r²SCAN+rVV10 run on KTl2RuCl6 (Pmmn), 99Ru Mössbauer spectrum finished: Ru isomer shift relative to Ru metal = -0.64 mm/s, quadrupole coupling eQV_zz at the Ru site = -1.42 mm/s, main component Vzz of the EFG tensor at Ru = -18.4 ×10²¹ V/m², η of the EFG at Ru = 0.14
r²SCAN run on Y₄RuAu (C2/c, #15), ruthenium-99 Mössbauer spectra finished: Ru isomer shift relative to Ru metal = 0.19 mm/s, quadrupole coupling eQV_zz at the Ru site = 1.09 mm/s, main component Vzz of the EFG tensor at Ru = 14.1 ×10²¹ V/m², η of the EFG at Ru = 0.49